CoFe (R-3m) / PBEsol / net spin moment 2.0 Bohr magnetons per atom; vs measured: CoFe (CuZn type, Pm-3m): saturation moment per atom = 2.35 μB (0 K, ordered state)